Calculations on SnGe2Si4C3 (Cm) with OFR2 (remark: doubtful: it includes the strain energy of another functional's geometry) yield an enthalpy of mixing ΔH_mix from the Cm end members Sn₃Si₄C₃ and Ge₃Si₄C₃ of 6.861 meV atom⁻¹.